Calculated properties

According to r2SCAN, Co substitution for Si at the (101) TB of C54 TiSi$_2$ (Si replaced by the solute 2.1 Å from the plane of the boundary, one solute every 0.80 nm², axes a, b, c in order of increasing length) (remark: not checked against measurements) has an impurity segregation energy with respect to a substitutional lattice site in bulk TiSi$_2$ (negative if bound) of -0.20 eV. According to r2SCAN, cobalt substituted on a Ti site at the CSL interface between C54-type TiSi$_2$(001) and Ta-terminated WC-type TaN(0001) (substituting for Ti 1.8 Å from the interface plane, 1 solute per 1.38 nm², 7:19 surface-cell match, 4.2° rotation, TaN strained -1.2% and -1.8%, a < b < c setting) (remark: not checked against measurements; an idealized interface, with no sites tried inside the TaN; may depend strongly on the coverage; the host has moments that may be an artifact) has an impurity segregation energy with respect to a substitutional lattice site in bulk TiSi$_2$ (negative if bound) of -1.82 eV. According to r2SCAN, S substituting for Ti at the coincidence interface of C54 TiSi2(001) with N-terminated wurtzite AlN(000-1) (substituting on the most open Ti site, one solute atom per 0.79 nm², matched at 4:9 surface cells, rotated by 0.1°, AlN strained by 2.5% and 1.9%, with a the shortest axis and c the longest) (remark: not checked against measurements; an idealized interface, with no sites tried inside the AlN; the solute relaxes over 1 Å off that site) has an impurity segregation energy with respect to a substitutional lattice site in bulk TiSi$_2$ (negative if bound) of -2.14 eV. At the r2SCAN level, W replacing Ti at the Si-terminated 3C-SiC(111)/C54 TiSi$_2$(001) coincidence interface (one solute in every 0.59 nm², 3:7 surface cells coincident, 10.7° twist, SiC lattice strained by 1.6% and 1%, axes ordered from a (shortest) to c (longest)) (remark: not checked against measurements; an idealized interface, with no sites tried inside the SiC) shows an energy change on moving the solute from a substitutional site in bulk TiSi$_2$ to the most stable segregation site of 0.07 eV. According to r2SCAN, substitutional Cl on a Ti site at the C54 TiSi$_2$(001)/N-terminated TiN(111) coincidence interface (one solute in every 1.38 nm², 7:19 surface cells coincident, 4.2° twist, TiN lattice strained by -3.1% and -3.6%, axes ordered from a (shortest) to c (longest)) (remark: not checked against measurements; an idealized interface, with no sites tried inside the TiN; the solute relaxes over 1 Å off that site) has an energy change on moving the solute from a substitutional site in bulk TiSi$_2$ to the most stable segregation site of -2.66 eV. According to r2SCAN, Ru in place of Si at the coincidence-lattice heterointerface of C54 TiSi$_2$(001) and body-centred cubic Ta(110) (1.18 nm² of interface per impurity atom, 6:15 surface cell coincidence, in-plane misorientation 10.7°, Ta slab strained by 1.6% and 0.2%, a axis shortest and c axis longest) (remark: not checked against measurements; an idealized interface, with no sites tried inside the Ta) has an energy change on moving the solute from a substitutional site in bulk TiSi$_2$ to the most stable segregation site of -2.43 eV.